DFT results

When In3Ga5Se5S3 [P3m1] (+1.5% biaxial strain in the (0001) plane) is calculated with LDA, the volume is 24 Å^3/atom.

We ran GFN1-xTB (tight binding) on zinc-blende BeSe [F-43m] (-1.6% biaxial strain in the (110) plane) and found that its volume is 17 Å^3/atom.

When La3In2Al [#164] is calculated with HSE06, the volume is 30 Å^3/atom.

When CsCl-type RuSi [#221] (-2.4% [111] uniaxial strain) is calculated with r2SCAN, the volume is 12 Å^3/atom.